Computed values

With r2SCAN, we obtain for K₂Pd(SCN)₄ (P2₁/c) an electron effective mass along a direction 9° from [101̄] of 10 m_e, an electron effective mass at 29° from the normal to the bc plane of 22 m_e and an electron m* (∥ b) of 26 m_e.

Calculations on TlCu₇S₄ (P4/n) with r2SCAN yield a convex hull distance ΔE_hull of 26 meV per atom, a cohesive energy (E_coh) of 3.66 eV/atom, a mass density of 6.54 g/cc and a formation enthalpy with spin-orbit coupling of -0.221 eV/atom.